| Compound | Symmetry | Method | Result |
|---|---|---|---|
| ordered ZnSe0.25S0.75 | No. 160 | DFT-r2SCAN | Fröhlich α (holes) 1.11; E_bind of the hole polaron 44 meV; hole polaron effective mass 1.1 m₀ |
| BaMgAsF | No. 129 | DFT-r2SCAN | Fröhlich α (holes) 3.37; E_bind of the hole polaron 98 meV |
| LiCaAlF6 (LiCAF) | - | DFT-r2SCAN | Fröhlich α (holes) 22.9 |
| ordered Ge0.25Si0.75O2 | No. 154 | DFT-r2SCAN | Fröhlich α (holes) 8.60 |
| WMo3Se4S4 | No. 156 | r²SCAN+rVV10 and r²SCAN | Fröhlich α (holes) 0.023; E_bind of the hole polaron 0.86 meV; hole polaron effective mass 0.91 m₀ |
| Y2O2(CN2) | No. 194 | DFT-r2SCAN | Fröhlich α (holes) 4.84; E_bind of the hole polaron 342 meV |
| TaSb3O8 | No. 7 | DFT-r2SCAN | Fröhlich α (holes) 5.19; E_bind of the hole polaron 350 meV |
| Sr3Bi2Se6 | No. 166 | r²SCAN+rVV10 and r²SCAN | Fröhlich α (holes) 2.17; E_bind of the hole polaron 41 meV; hole polaron effective mass 1.3 m₀ |
| Cu2MgO4 | No. 141 | DFT-r2SCAN | Fröhlich α (holes) 2.57; E_bind of the hole polaron 147 meV |
| olivine-type CaMgGeO4 | - | DFT-r2SCAN | Fröhlich α (holes) 6.08 |
| BaNd2O4 | No. 62 | DFT-r2SCAN | Fröhlich α (holes) 6.20 |
| GaP3O9 | No. 14 | DFT-r2SCAN | Fröhlich α (holes) 8.26 |
| AgGaSnSe4 | No. 82 | r²SCAN+rVV10 and r²SCAN | Fröhlich α (holes) 0.949; E_bind of the hole polaron 23 meV |
| Lu2MoO6 | C2/c | DFT-r2SCAN | Fröhlich α (holes) 7.48 |
| ordered W0.5Mo0.5S2 | No. 164 | r²SCAN+rVV10 and r²SCAN | Fröhlich α (holes) 0.007; E_bind of the hole polaron 0.34 meV; hole polaron effective mass 0.89 m₀ |
| orthorhombic In2Mo3O12 | - | DFT-r2SCAN | Fröhlich α (holes) 7.91 |
| NdBi2O4I | P4/mmm | DFT-r2SCAN | Fröhlich α (holes) 3.07; E_bind of the hole polaron 123 meV |
| ZnIn2TiO6 | No. 146 | DFT-r2SCAN | Fröhlich α (holes) 3.28; E_bind of the hole polaron 227 meV; hole polaron effective mass 4.1 m₀ |
| Y3Sb5O12 | No. 217 | DFT-r2SCAN | Fröhlich α (holes) 7.51 |
| Rb2BeF4 | No. 62 | DFT-r2SCAN | Fröhlich α (holes) 26.3 |